First-principles data

## cubic strontium hexafluorogermanate (Fm$\bar{3}$m), (110) slab, 11.9 Å slab
HISS results
computed direct band gap: 8.187 eV

## Ta3NbW2Ru2 (Pmm2), neutral Nb-on-W antisite, 32-atom cell
DFT-PBEsol results
near-Fermi-level density of states (DOS, window half-width ≈ 0.4 eV): 0.576 states/eV per atom

## cubic RhPdCuAl (F$\bar{4}$3m), neutral Al-on-Rh antisite defect, 32-atom cell, μ$_{i}$ = μ$_{i}$(pure element)
DFT (r2SCAN) results
E$_{f}$: 0.98 eV

## CuAl2-type iron distannide, Nb-for-Fe substitution, 1/8 substitution
hybrid DFT (HSE06) results
remark: not the ground state
near-Fermi-level density of states (DOS, window half-width ≈ 0.4 eV): 0.332 states/eV per atom
near-E$_{F}$ spin polarization: 1.34 %
net spin magnetisation per cell: 16.89 μB
largest on-site spin moment: 2.933 μB

## RhSn (P63/mmc), (10-10) surface, 10.1 Å film
DFT-PBEsol results
WF: 4.28 eV

## orthorhombic V$_{4}$NiGa (Cmmm), (100) slab, 7.8 Å slab
DFT (LDA) results
WF: 4.78 eV

## mu-phase Ta$_{6}$Ni$_{7}$, (10$\bar{1}$1) slab, 8.2 Å slab
EAM (force field) results
surface energy γ: 2.35 J/m2

## monoclinic PdNb$_{2}$Se$_{6}$ (C2/m), neutral Se-site vacancy (site 3 of 3), 27-site supercell
HISS results
near-Fermi-level density of states (DOS, window half-width ≈ 0.4 eV): 0.230 states/eV per atom

## orthorhombic Zr$_{2}$ZnAl (Amm2), (010) slab, 8.4 Å slab
HSE12s results
WF: 3.30 eV

## tetragonal ordered MgS$_{0.8}$Te$_{0.2}$ (I4/m)
hybrid DFT (HSE06) results
heat of formation: -1.38 eV atom⁻¹

## WO2Cl2 (Cc), sheet, 2 layers
rVV10 results
electron effective mass m*: 0.52 mₑ

## rhombohedral B$_{4}$PAs$_{2}$Sb (R3m), (11$\bar{2}$0) slab, 8.5 Å slab
DFT (r2SCAN) results
avg. NN distance r$_{NN}$: 2.024 angstrom
slab thickness between the outermost nuclei: 7.867 angstrom
shortest interatomic distance d$_{min}$: 1.904 angstrom

## tetragonal Al$_{2}$AsBi (I$\bar{4}$2d), (110) slab, 6.4 Å slab
HSE12+SOC results
remark: doubtful: it includes the strain energy of another functional's geometry
surface energy γ: 0.64 J/m2

## KN2O2SF5 (P21/m), H substituting for O (2-fold site), 1 in 8
DFT (LDA) results
net spin magnetisation per cell: 1 μB
largest on-site spin moment: 0.555 μB

## rhombohedral MgSn$_{2}$ (R32), neutral Sn-on-Mg antisite defect, 24-site supercell
hybrid DFT (HSE06) results
remark: doubtful
near-Fermi-level density of states (DOS, window half-width ≈ 0.4 eV): 0.372 states/eV per atom

## Na2CdSiSe4 (I-42m)
DFT (r2SCAN) results
hole effective mass m$_{h}$* harmonically averaged over directions: 0.926 mₑ

## tetragonal LaAgOSe (P4/nmm), (100) slab, 10.2 Å slab
DFT (LDA) results
E$_{vac}$ − E$_{CBM}$: 3.25 eV

## Mg$_{2}$ZnSi, (010) film, ~8 Å thick, indexed on the ordered crystal's axes
DFT (r2SCAN) results
near-Fermi-level density of states (DOS, window half-width ≈ 0.2 eV): 0.417 states/eV per atom

## triclinic HfZrTiPd$_{4}$As$_{4}$ (P1), neutral native Zr interstitial, 33-site supercell
DFT (r2SCAN) results
computed occupied-unoccupied gap: 0.000 eV

## orthorhombic Pd$_{2}$PtSn$_{2}$ (Cmc2$_{1}$)
HISS results
computed energy gap: 0.00 eV

## hexagonal La$_{2}$Zn$_{6}$Ge$_{3}$ (P$\bar{6}$2m), (10$\bar{1}$0) slab, 19.7 Å slab
r²SCAN+SOC results
remark: doubtful: it includes the strain energy of another functional's geometry
surface energy γ: 1.12 J/m2

## Cs2SeF4Cl2 (I4/m), S substituting for Cl, 1 in 8
PBE0 results
remark: doubtful
computed largest eigenvalue gap in the neighborhood of the Fermi level: 2.370 eV

## rhombohedral SrNiSi$_{2}$ (R$\bar{3}$m), (10$\bar{1}$0) slab, 6.7 Å slab
DFT (r2SCAN) results
surface energy γ: 1.30 J/m2

## orthorhombic ordered Sn$_{0.5}$Ge$_{0.5}$S$_{0.5}$Se$_{0.5}$ (Pmmn), (100) slab, 8.0 Å slab
hybrid DFT (HSE06) results
computed direct band gap: 1.319 eV